First-principles data

compound; space group; method; shear modulus G [GPa]; elastic modulus [GPa]
Sn4TeS3; Pm; r2SCAN+rVV10; 20; 50
monoclinic MnCuTeO6; Pc; r2SCAN+U; 86; 225
trigonal Ga4ZrC4; P-3m1; r²SCAN; 118; 284
rhombohedral aluminum carbide; -; r2SCAN+rVV10; 124; 301
hexagonal Zn3Sr4Si5; P-6m2; r²SCAN; 38; 93
LaAuCd; P-62m; r²SCAN; 24; 64
LiCoN; Pnma; r²SCAN; 45; 110
orthorhombic Zn2Ag10La; Fmmm; r²SCAN; 24; 67